r2SCAN+rVV10 run on LaS(100) deposited on Sb2S3(100) (remark: this method failed a lab check: work of separation) finished: work of separation = 1.48 J/m²
r2SCAN+rVV10 run on MnPt(110) deposited on hexagonal MoTe2(0001) (remark: this method failed a lab check: work of separation) finished: work of separation = 1.19 J/m²
r2SCAN+rVV10 run on NaTmS2(10-14) deposited on CaS(100) finished: work of separation = 1.26 J/m², shortest distance across = 2.74 Å, interface dipole = 0.378 eV
r2SCAN+rVV10 run on AlSb(100) deposited on ScNiSb(100), lattice match 3 finished: work of separation = 2.19 J/m², shortest distance across = 2.53 Å, interface dipole = 0.970 eV
r2SCAN+rVV10 run on Mo5Ge3(100) deposited on Sr2Si(100) (remark: this method failed a lab check: work of separation) finished: work of separation = 1.94 J/m²
r2SCAN+rVV10 run on Ta(110) deposited on BeSiN2(010) (remark: this method failed a lab check: work of separation) finished: work of separation = 3.20 J/m²
r2SCAN+rVV10 run on GdNbO4(110) deposited on CaBr2(110) finished: work of separation = 0.718 J/m², shortest distance across = 2.25 Å, interface dipole = -1.81 eV
r2SCAN+rVV10 run on Cu2SnTe3(010) deposited on Ru2Si(010) finished: work of separation = 1.86 J/m², shortest distance across = 2.42 Å, contact potential = -0.414 eV
r2SCAN+rVV10 run on LiOH(001) deposited on MgGeP2(001) finished: work of separation = 0.408 J/m², shortest distance across = 2.09 Å, interface dipole = -2.46 eV
r2SCAN+rVV10 run on TiS3(10-1) deposited on SrTiO3(110) finished: work of separation = 0.601 J/m², shortest distance across = 2.09 Å, interface dipole = 0.286 eV
r2SCAN+rVV10 run on AgAlSe2(101) deposited on LaOF(100) finished: work of separation = 0.907 J/m², shortest distance across = 1.73 Å, interface dipole = 1.86 eV
r2SCAN+rVV10 run on Pt(110) deposited on RbLaO2(10-14), lattice match 2 (remark: this method failed a lab check: work of separation) finished: work of separation = 1.68 J/m²
r2SCAN+rVV10 run on I41/amd Sn(110) on Pm-3m Ni3Ge(110), fit 3 finished: work of separation = 3.41 J/m², shortest distance across = 2.53 Å, contact potential = 0.107 eV
r2SCAN+rVV10 run on Pt(111) deposited on PdTe(10-10), lattice match 3 finished: work of separation = 2.09 J/m², shortest distance across = 2.48 Å, contact potential = 0.901 eV
r2SCAN+rVV10 run on SrY2O4(001) deposited on GaAs(110) finished: work of separation = 0.763 J/m², shortest distance across = 1.90 Å, interface dipole = -1.72 eV
r2SCAN+rVV10 run on CaCd2P2(10-11) deposited on La2O2Se(01-11) finished: work of separation = 1.15 J/m², shortest distance across = 2.34 Å, interface dipole = 0.609 eV